Task: estimate the r2SCAN+rVV10 result for a (10-11)-oriented surface of Nb-Fe compound Nb7Fe6 (R-3m) (t_film = 4.2 Å).
Answer: density of states within about 0.2 eV of the Fermi level 1.092 states/eV per atom, spin polarisation near the Fermi level -12.59 % and largest spin moment on one atom 2.965 μB

Q: What does GGA-PBEsol give for In at the Pd position (In_Pd) in La-Pd-Zn compound La4PdZn (P4/mcc) (1 of 4 replaced)?
A: The density of states within about 0.4 eV of the Fermi level is 1.342 states/eV per atom.

Task: estimate the r²SCAN result for As at the S position (As_S) (site 2 of 3) in Hg2Zn2S3Se (Pm) (1 of 12 replaced).
Answer: calculated widest gap near the Fermi level 0.616 eV and calculated gap between filled and empty levels 0.000 eV

Task: estimate the r²SCAN result for a (100)-oriented surface of rubidium potassium magnesium hydride (RbKMgH4) (I4mm) (t_film = 10.1 Å).
Answer: surface energy 0.37 J/m2

Q: What does GGA-PBEsol give for a (100)-oriented surface of cesium cadmium indium phosphide (CsCdInP2) (C2/m) (t_film = 20.5 Å)?
A: The electron affinity is 2.99 eV.

Q: What does GGA-PBEsol give for V substituting for Si in orthorhombic BeSiN2 (Pna21) (1 in 8)?
A: The net spin moment of the cell is 1 μB and the largest spin moment on one atom is 0.755 μB.

Q: What does r²SCAN give for the La-Ni-Bi compound LaNiBi (F-43m)?
A: The calculated widest gap near the Fermi level is 0.503 eV and the calculated gap between filled and empty levels is 0.503 eV.

Task: estimate the GGA-PBEsol result for S substituting for O (3-fold site) in Zr3GeO8 (Fmm2) (1 in 16).
Answer: calculated widest gap near the Fermi level 2.590 eV and calculated gap between filled and empty levels 2.590 eV

Q: What does HSE give for a (10-10)-oriented slab of Y-Pd-Zn-Al compound Y4PdZn2Al (approx. thickness: 7 Å, orientation: {211} (parent cubic basis), substitution: In for outermost Al)?
A: The density of states within about 0.2 eV of the Fermi level is 0.659 states/eV per atom.

Task: estimate the HSE result for neutral interstitial Rh (Rh_i) in Ba-Rh-Au compound Ba5Rh2Au (Fmmm) (32 atoms/cell).
Answer: density of states within about 0.4 eV of the Fermi level 0.513 states/eV per atom

Task: estimate the r²SCAN result for In at the Ga position (In_Ga) in Ca-Ga-Al compound Ca2GaAl (Cmcm) (1 of 8 replaced).
Answer: substitution energy 0.14 eV

Q: What does rev-vdW-DF2 give for neutral interstitial In (In_i) in Zr-Pd-In compound ZrPdIn2 (P4/mmm) (32-atom supercell, referenced to the pure elements) (remark: doubtful: it includes the strain energy of another functional's geometry)?
A: The defect formation energy is 4.47 eV.

Q: What does HSE give for the Y-Ag-Bi compound YAg9Bi2 (P-1)?
A: The density of states within about 0.4 eV of the Fermi level is 0.375 states/eV per atom.

Task: estimate the PBEsol+SOC result for a (100)-oriented surface of W-Fe-Ni compound WFe2Ni (I-4m2) (t_film = 3.6 Å) (remark: doubtful: it includes the strain energy of another functional's geometry).
Answer: surface energy 3.27 J/m2

Task: estimate the r2SCAN+SOC result for BaHAt (P4/nmm).
Answer: mean electron mass 0.50 m_e

Q: What does HISS give for a (10-11)-oriented surface of alpha-quartz germania (t_film = 13.8 Å)?
A: The ionization energy is 9.41 eV.

Task: estimate the GGA-PBEsol result for a (100)-oriented surface of CaBe2Ge2-type CeNi2As2 (t_film = 8.3 Å).
Answer: work function 4.08 eV

Task: estimate the LDA result for the (001) surface of PbTe2 (Pa-3) (3.8 Å film) (remark: doubtful).
Answer: work function 4.40 eV

Q: What does HSE give for Ga substituting for In (4-fold site) in InBr2 (Pnna) (1 in 16)?
A: The calculated widest gap near the Fermi level is 3.173 eV and the calculated gap between filled and empty levels is 3.173 eV.

Q: What does PET-OMAD-S (machine-learned potential) give for gold gallium selenide (AuGaSe2) (I-42m)?
A: The bulk modulus is 30 GPa.

Task: estimate the HSE result for hexagonal Laves phase Be2Re.
Answer: density of states within about 0.4 eV of the Fermi level 0.262 states/eV per atom

Q: What does GGA-PBEsol give for Bi at the Ti position (Bi_Ti) (3-fold site) in Ti8CN4 (R-3m) (1 of 16 replaced)?
A: The density of states within about 0.4 eV of the Fermi level is 0.549 states/eV per atom.

Task: estimate the LDA (VWN) result for Cd at the Cu position (Cd_Cu) in theta-Al2Cu (I4/mcm) (Cd doping level: 25%).
Answer: density of states within about 0.4 eV of the Fermi level 0.310 states/eV per atom

Q: What does LDA give for a neutral Al vacancy (site 2 of 3) in Ti3CuAl2 (P2/m) (24-atom cell, from the pure elements) (remark: doubtful: it includes the strain energy of another functional's geometry)?
A: The defect formation energy is 3.04 eV.